GdCoPb5 [P4/mmm, no. 123] (+2% biaxial strain in the (001) plane) was studied in DFT-PBEsol, where its strain normal to the (001) plane equals -1.821 %.
Within DFT-r2SCAN, CsKZn2Bi2 [P-3m1, no. 164] is found to have a lowest optical phonon at the zone centre (negative if imaginary) of 29.68 cm⁻¹.